DFT results

crystal & space group & case & method & remark & result \\
\hline
lanthanum zinc hafnium arsenide LaZnHfAs$_{3}$ & P2$_{1}$/m & Vac$_\text{As}$ (q = 0) (next to 2 Hf, 3 La and 1 Zn), 24-atom simulation cell & r2SCAN+rVV10 & - & density of states within about 0.4 eV of the Fermi level 0.170 states/eV per atom \\
RbLi₂BiCl₆(112̄0) & R3̄, #148 & 13.1 Å thick & LDA & doubtful: the cells may differ in a second way, such as a distortion that only some of them made, so their differences needn't come from the stated change & electron affinity 3.90 eV \\
intermetallic Pd$_{6}$CdGa & P$\bar{6}$m2 & - & GGA-PBEsol & - & density of states within about 0.4 eV of the Fermi level 0.897 states/eV per atom; shear modulus (Hill average) 15.13 GPa; Young's modulus (Hill average) 44.13 GPa; highest zone-centre vibration of the computed cell 222.3 cm⁻¹; Poisson's ratio (Hill average) 0.458 \\
cesium sodium mercury telluride CsNaHgTe$_{2}$ & I$\bar{4}$m2 & - & WC & - & energy of formation -0.80 eV/atom \\
ruthenium iridium oxide RuIrO$_{4}$ & Cmmm & (010) facet, 9.5 Å thick layer & LDA & doubtful: it includes the strain energy of another functional's geometry & surface energy 1.85 J/m2 \\
SrLaZn2Si2 & P-3m1 & (11-20) surface, 10.5 Å film & WC & - & surface energy 1.40 J/m2 \\
Y$_{4}$AsSe$_{3}$ & Pm$\bar{3}$m & As$_\text{i}$ (q = 0), 32-atom cell, μ$_{i}$ = μ$_{i}$(pure element) & HSE & doubtful: it includes the strain energy of another functional's geometry & defect formation energy 2.35 eV \\
SnSiGe$_{2}$ & Pmc2$_{1}$ & Sb$_\text{Sn}$ (site 1 of 2), substituted fraction x = 1/8 & GGA-PBEsol & - & computed gap between filled and empty levels 0.000 eV \\
praseodymium thallium telluride PrTlTe$_{2}$ & R$\bar{3}$m & (11$\bar{2}$0) facet, 4.5 Å thick layer & r²SCAN & - & electron affinity 4.47 eV \\
Ge$_{2}$BiInTe$_{5}$ & P3m1 & Zn$_\text{In}$, substituted fraction x = 1/4 & HSE & doubtful: it includes the strain energy of another functional's geometry & substitution energy -0.26 eV \\
(11$\bar{2}$0) intermetallic TiRhZn surface & P$\bar{3}$m1 & 6.5 Å thick layer & HSE & - & density of states within about 0.2 eV of the Fermi level 0.507 states/eV per atom \\
La2Ni2GeSi & P-6m2 & (11-20) surface, 6.1 Å film & r²SCAN & - & density of states within about 0.2 eV of the Fermi level 1.084 states/eV per atom \\
W3MoGeSi7 & Imm2 & neutral Ge-on-Si antisite (site 2 of 5), 36-atom cell, from the pure elements & PET-OMat-S (machine-learned potential) & - & defect formation energy 0.74 eV \\
MgCu2SiSe3Te & Cm & - & r2SCAN+SOC & - & hole mass (harmonic mean over directions) 0.369 m_e \\
barium copper silicide BaCuSi & P$\bar{6}$m2 & (11$\bar{2}$0) facet, 8.2 Å thick layer & GGA-PBEsol & - & work function 2.97 eV \\
Pt$_{2}$SSe$_{3}$ & - & Vac$_\text{S}$ (q = 0) (site 1 of 2) in a sheet, 36-atom simulation cell & TM & - & computed widest gap near the Fermi level 0.503 eV; computed gap between filled and empty levels 0.503 eV \\
G-phase MnAl$_{12}$ & - & Au$_\text{Al}$, x_Au = 4.17% & LDA & - & density of states within about 0.4 eV of the Fermi level 0.343 states/eV per atom \\
barium arsenide Ba$_{2}$As & Fm$\bar{3}$m & (110) facet, 8.2 Å thick layer & vdW-DF2 & doubtful: it includes the strain energy of another functional's geometry & surface energy 0.40 J/m2 \\
cesium vanadium sulfide CsVS$_{2}$ & C2/c & - & PET-OMat-S (machine-learned potential) & - & volume 31.7 Å³/atom \\
Cu4Al3 & R3m & - & EAM (force field) & - & bulk modulus 151 GPa \\
Sr2AuGa4Ge3 & P-4m2 & neutral Sr interstitial, 40-atom cell, from the pure elements & GGA-PBEsol & doubtful & defect formation energy 1.62 eV \\
TaNi3 & - & (0001) film, about 13 Å thick & LDA & - & density of states within about 0.2 eV of the Fermi level 0.436 states/eV per atom \\
La$_{4}$As$_{2}$TeS & Imma & - & HSE & - & density of states within about 0.4 eV of the Fermi level 0.335 states/eV per atom \\
NiAgAl3 & R3m & (11-20) surface, 7.1 Å film & HSE & - & computed band gap 0.00 eV \\